{"compound": "Ni monomer at an A step (square microfacet) on Ru(0001)", "method": "transition-state theory on RPBE with PBEsol's prefactor", "remark": "the same calculation in r2SCAN+rVV10 missed its lab check on barriers", "per-path rate constant for interlayer hopping down the step at 25 °C [s⁻¹]": 420, "per-path rate constant for interlayer hopping down the step at 100 °C [s⁻¹]": 40000, "per-path rate constant for interlayer hopping down the step at 250 °C [s⁻¹]": 7.3e+06, "per-path rate constant for interlayer hopping down the step at 400 °C [s⁻¹]": 1.3e+08}
{"compound": "otherwise H-covered Si(001)-2×1, with its top layer of Ge", "system": "reaction GeH2* → Ge* + H2(g) (elimination from an adsorbed fragment; the group's H leaves with one of its own H atoms) bridging neighbouring atoms of two dimers in one row (Ge and Ge), 2.36 nm² cell", "method": "ωB97M-V//r²SCAN+rVV10", "remark": "not checked against measurements; a lower path may exist", "barrier height [eV]": 1.82, "reverse barrier from the adsorbed products [eV]": 1.13}
{"compound": "TiN (100) surface, bare before adsorption, with 5.6 × 10¹⁴ Cl atoms/cm² adsorbed", "system": "reaction Cl(g) → Cl(surface), periodic surface cell, 0.71 nm² in area", "method": "RPBE//r²SCAN+rVV10", "remark": "not checked against measurements", "mean energy change of the reaction on going from zero to this coverage [eV]": -3.28}
{"compound": "W(110) (clean) vs. a-TiO2 (4.1 OH nm⁻²)", "system": "initial uptake of tetrakis(dimethylamido)hafnium after the inhibitor butanal (100 Pa; a layer with a one-molecule gap in each cell wherever it stays), precursor supplied at 10 Pa", "method": "transition-state theory on rev-vdW-DF2//r²SCAN+rVV10 (no better than guessing on published processes)", "remark": "this method missed its lab check on sticking probabilities; first steps on ideal surfaces, not a film's selectivity; one patch of a glass that a learned potential made; this approach missed its lab check on selectivity; uptake on TiO2 is rough; uptake on W(110) may be too high", "base-10 logarithm of the uptake rate on W(110) relative to TiO2 at 150 °C": -7.2, "base-10 logarithm of the uptake rate on W(110) relative to TiO2 at 250 °C": -7.9, "base-10 logarithm of the uptake rate on W(110) relative to TiO2 at 350 °C": -8.3}